Simulation summary

We ran LAK on SnAl2GeO6 (R3, No. 146) and found that its electron effective mass is 0.75 electron masses.
When Mg3Zn2O5 (C2/m) is calculated with PBE+U, the electron effective mass is 0.29 electron masses.
We ran r2SCAN+D3(BJ) on ordered InTe0.5Se0.5 (R3m, No. 160) and found that its electron effective mass is 0.10 electron masses.
We ran PBE on ZnHfO3 (C2/m, No. 12) and found that its electron effective mass is 0.41 electron masses.
We ran revPBE+D3 on ordered Sb2S1.5Te1.5 (Cm, No. 8) and found that its electron effective mass is 0.22 electron masses.
We ran PBE+D3(BJ) on a 2D form of In4Ga2Se5S (Cm, No. 8) (1 layer) and found that its electron effective mass is 0.19 electron masses.
When SnGeSi2O8 (Immm, No. 71) is calculated with PBEsol, the electron effective mass is 0.30 electron masses.
When SnPb5O8 (P42212) is calculated with optB86b-vdW, the electron effective mass is 0.37 electron masses.
We ran PBEsol on HfPtSSe3 (Cm, No. 8) (remark: doubtful: the gap is so narrow that the bands may be inverted) and found that its electron effective mass is 0.47 electron masses.
We ran PBE on GaLuO3 (R3c, No. 161) and found that its electron effective mass is 0.35 electron masses.
We ran PBEsol on Sr2HfTiO6 (I4/m, No. 87) (remark: doubtful) and found that its electron effective mass is 0.77 electron masses.